Computed values

HSE06 predicts that MnZr(AsO4)2 [I-4m2] has a calculated smallest valence-to-conduction band separation at the same k-point of 4.30 eV. r²SCAN predicts that Cs4Sr3F10 [I4/mmm] has a calculated smallest valence-to-conduction band separation at the same k-point of 6.76 eV. HSE06 predicts that CsTl2LaBr6 [R3] has a calculated smallest valence-to-conduction band separation at the same k-point of 4.80 eV, a calculated Eg (with SOC) of 4.16 eV and a calculated minimum direct band gap with spin-orbit coupling of 4.30 eV. HSE06 gives C12H16N2O2S [P-1] a calculated smallest valence-to-conduction band separation at the same k-point of 4.82 eV and a calculated Eg (with SOC) of 4.75 eV.